{"formula": "Zn2MoTi2Zr", "sg": "Cmmm", "case": "under uniaxial strain of +3% in the [001] direction", "xc": "LDA", "electronic DOS in a window of about ±0.2 eV centered on the Fermi energy [states/eV per atom]": 0.919}
{"formula": "Sn5SiGe6", "sg": "P3m1", "xc": "r²SCAN", "electronic DOS in a window of about ±0.4 eV centered on the Fermi energy [states/eV per atom]": 0.057}
{"formula": "CsCrSb2S7", "sg": "C2", "case": "spins parallel", "xc": "LDA", "remark": "doubtful: the cell isn't fully relaxed", "V/N [Å³/atom]": 27}
{"formula": "Al3Sc2BN6", "sg": "R3", "case": "(0001)-plane biaxial strain: +3%", "xc": "HSE", "theoretical energy gap [eV]": 3.9}
{"formula": "Al7Cu2Co5", "sg": "Cmmm", "xc": "r²SCAN", "electronic DOS in a window of about ±0.4 eV centered on the Fermi energy [states/eV per atom]": 0.344, "electron spin polarization in an energy window around EF [%]": 3.66, "largest single-site spin moment (m_max) [Bohr magnetons]": 0.822}
{"formula": "Cd2Ge3O8", "sg": "C2/m", "case": "-1.2% uniaxial strain along [100]", "xc": "r²SCAN", "V/N [Å³/atom]": 11}
{"formula": "CdK4As2", "sg": "R-3m", "xc": "BLYP+D3(BJ)", "C13 [GPa]": 9.76, "C33 [GPa]": 43.30, "C44 [GPa]": 4.86, "Poisson's ratio (Voigt–Reuss–Hill average)": 0.311, "polycrystalline longitudinal elastic wave velocity vl [km s⁻¹]": 3.308, "vt (polycrystal) [km s⁻¹]": 1.734}
{"formula": "1T-VTe2", "sg": "P-3m1", "case": "biaxially strained by +3% in the (0001) plane, cell otherwise fixed", "xc": "MS0", "net magnetization [μB per atom]": 0.5}
{"formula": "LaYO3", "sg": "R-3", "case": "R-3 order with 56% unlike pairs", "xc": "SevenNet-l3i5+D3(BJ) (machine-learned potential)", "formation energy from the elements [eV per atom]": -3.5}
{"formula": "AgPt7", "sg": "R-3m", "xc": "EAM (force field)", "V/N [Å³/atom]": 15}
{"formula": "TaSr2NO3", "sg": "Immm", "case": "(001)-plane biaxial strain: +1.5%", "xc": "r²SCAN", "E_strain [meV/atom]": 6.194, "average of the two in-plane principal stresses (tension taken as positive) [GPa]": 4.552}
{"formula": "NaBrF2", "sg": "R-3m", "case": "-2.4% biaxial strain in the (0001) plane", "xc": "r²SCAN", "V/N [Å³/atom]": 17}
{"formula": "FeNb3", "sg": "P4/mmm", "xc": "MACE-MPA-0 (machine-learned potential)", "V/N [Å³/atom]": 17}
{"formula": "enstatite (MgSiO3)", "xc": "DSH", "theoretical minimum direct band gap [eV]": 8.794, "observed": "band gap = 8.8 eV (enstatite, 300 K, normal-incidence specular reflectance)"}
{"formula": "AgCdAlTe3", "sg": "Cm", "case": "+0.8% biaxial strain in the (001) plane", "xc": "HSE", "theoretical energy gap [eV]": 1.3}
{"formula": "Fe3CrTa4", "sg": "I4/mmm", "xc": "GGA-PBEsol", "V/N [Å³/atom]": 14}